First-principles data

PBEsol gives P substituting for S (site 2 of 2) in Y4GaAsS2 in No. 10 (substitution level 1/8) an electronic density of states near the Fermi level (within about 0.4 eV) of 0.375 states/eV per atom.